DFT results

compound; space group; theory; result
orthorhombic ZrCl2F; Cmcm; r²SCAN, for the best-conducting or the mean polarisation; "interband onset energy (interband ε₂ = 1, best-conducting or average polarisation) 0.35 eV; lowest plasmon energy ħω_p (highest-conductivity or averaged polarization) 2.56 eV"
cubic SrAu; Pm-3m; r²SCAN, for the best-conducting or the mean polarisation; interband onset energy (interband ε₂ = 1, best-conducting or average polarisation) 0.50 eV
rhombohedral KZrO2; R-3m; r²SCAN, for the best-conducting or the mean polarisation; "interband onset energy (interband ε₂ = 1, best-conducting or average polarisation) 1.14 eV; lowest plasmon energy ħω_p (highest-conductivity or averaged polarization) 2.47 eV"
CaCuSi; P-6m2; r²SCAN, for the best-conducting or the mean polarisation; "interband onset energy (interband ε₂ = 1, best-conducting or average polarisation) 0.60 eV; lowest plasmon energy ħω_p (highest-conductivity or averaged polarization) 3.26 eV"
orthorhombic Rb2Bi2O5; Pbam; r²SCAN, for the best-conducting or the mean polarisation; interband onset energy (interband ε₂ = 1, best-conducting or average polarisation) 1.57 eV
orthorhombic BiThTe; Cmcm; r²SCAN+rVV10, for the best-conducting or the mean polarisation; "interband onset energy (interband ε₂ = 1, best-conducting or average polarisation) 0.44 eV; lowest plasmon energy ħω_p (highest-conductivity or averaged polarization) 15.04 eV"
CaCuP; P63/mmc; r²SCAN+rVV10, for the best-conducting or the mean polarisation; interband onset energy (interband ε₂ = 1, best-conducting or average polarisation) 1.80 eV
2H-NbSe2; P63/mmc; r²SCAN, for the best-conducting or the mean polarisation; interband onset energy (interband ε₂ = 1, best-conducting or average polarisation) 0.96 eV
trigonal NbSiS4; P-3m1; r²SCAN, for the best-conducting or the mean polarisation; interband onset energy (interband ε₂ = 1, best-conducting or average polarisation) 0.54 eV